Computed values

Q: What does PBEsol ΔSCF on r2SCAN+rVV10 geometries give for a surface Si atom (bonded to 3 Si, and to S of the adsorbate; 0.3 Å below the adsorbate-free surface's top heavy atom) beside reacted EtSH (split into C2H5S (on Si) and H (on Si)) on bare Si(100), with buckled dimers (p(2×2)) (coverage 0.85 per nm²) (remark: its lab check passed, but had no case like this; other products may be lower)?
A: The core-level Si 2p3/2 binding energy (from the vacuum level of the adsorbate-free surface, calibrated to one measured line) is 104.90 eV and the core-level Si 2p3/2 binding-energy shift (relative to the substrate's own line) is 0.56 eV.